First-principles data

NiSi(010) (clean surface, Pnma indexing, b = shortest axis), surface Ni atom (bonded to 5 Si, and to Si of the adsorbate; level with the adsorbate-free surface's top heavy atom) beside reacted Si2H6 (split into H4Si2 (on Ni) and 2 × H (on Si)), coverage 0.89 × 10¹⁴ cm⁻²; r2SCAN ΔSCF on r2SCAN+rVV10 geometries (remark: its lab check passed, but had no case like this; the thin slab distorts; the surface is metastable, as it has a lower form; other products may be lower); Ni 2p3/2 binding energy shift relative to the substrate peak -0.41 eV; ΔBE_initial(Ni 2p3/2) vs. substrate peak -0.32 eV; core-hole screening contribution to the Ni 2p3/2 BE shift relative to the substrate signal -0.09 eV